Compound  System  Theory  Adsorption energy per adsorbate averaged over the adlayer, 0.9 per square nanometre, negative if bound [eV]  Adsorption energy per adsorbate averaged over the adlayer, 1.7 per square nanometre, negative if bound [eV]  Adsorption energy per adsorbate averaged over the adlayer, 2.6 per square nanometre, negative if bound [eV]  Adsorption energy per adsorbate averaged over the adlayer, 3.4 per square nanometre, negative if bound [eV]
CH2CHCHCH2/Rh(100)  in-plane cell area 1.16 nm²  r2SCAN+rVV10//rev-vdW-DF2  -3.12  -3.08  -3.01  -2.91